DFT results

1. tetragonal HgAg2GeS4 [I-4, #82]: RPBE calculated band gap 0.51 eV
2. orthorhombic SnSi5 [Amm2, #38], using the GeSi5 cell parameters: r²SCAN calculated band gap 0.00 eV